| crystal | space group | case | measured | method | remark | result |
|---|---|---|---|---|---|---|
| Ba₃Mg₂As₄ | C2/m, #12 | - | - | TPSS | doubtful: it includes the strain energy of another functional's geometry | formation energy -1.09 eV/atom |
| SrPdIn | P6̄2m, #189 | (101̄0) facet, 6.5 Å thick film | - | r2SCAN | - | mean distance to the nearest neighbour 2.902 Å; distance between the film's outermost nuclei 5.370 Å; shortest distance between two atoms 2.745 Å |
| V2TiMoO8 | Cmm2 | - | - | r2SCAN | - | density of states within about 0.4 eV of the Fermi level 0.337 states/eV per atom; spin polarisation near the Fermi level 94.08 %; largest spin moment on one atom 1.323 μB |
| Mo₂Fe | Fmmm, #69 | - | - | r2SCAN | doubtful: the cells may differ in a second way, such as a distortion that only some of them made, so their differences needn't come from the stated change | density of states within about 0.4 eV of the Fermi level 0.967 states/eV per atom |
| WMo4Se10 | Cm | - | Mo0.8W0.2Se2 (alloy, P63/mmc): smallest direct gap = 1.55 eV (single crystal, 300 K, A exciton transition energy, exciton binding not added, piezoreflectance) | B3LYP | - | calculated widest gap near the Fermi level 1.853 eV; calculated gap between filled and empty levels 1.853 eV |
| Ba₂AgAu₄Sb₃ | P4̄m2, #115 | - | - | MACE-MPA-0 (machine-learned potential) | - | volume 26.8 Å³/atom |
| Nb2W2S5Te3 | Cm | Br substituting for S (site 2 of 5), 1 in 10 | - | r²SCAN+D3(BJ) | - | lattice constant a 26.49 Å; lattice constant b 3.388 Å; lattice constant c 5.830 Å; mean distance from the doped site to its 3 nearest neighbours 2.576 Å; change in volume per atom 0.093 % |
| TiVInC | P6₃mc, #186 | - | - | BEEF-vdW | doubtful: it includes the strain energy of another functional's geometry | formation energy -0.50 eV/atom |